Computed values

CHCCHCO* → CHCCH* + CO* on Rh(100) / optB88-vdW//rev-vdW-DF2 (remark: the same calculation in rev-vdW-DF2 missed its lab check) / reaction barrier measured from the adsorbed reactant: 0.68 eV / apparent activation barrier, referenced to the gas-phase reactant: -3.64 eV
*CH₃CH₂I → *CH₂CH₂I + *H on C₂H₅*-precovered Ru(0001), 4.9 C₂H₅* nm⁻², in-plane cell area 1.02 nm² / optB88-vdW//rev-vdW-DF2 (remark: the same calculation in rev-vdW-DF2 missed its lab check on clean surfaces' barriers; the layer has a lower arrangement that the search missed; the barrier may be too high, as the path starts above the reactants' lowest state; the search may have missed a lower arrangement of the layer) / reaction barrier measured from the adsorbed reactant: 1.13 eV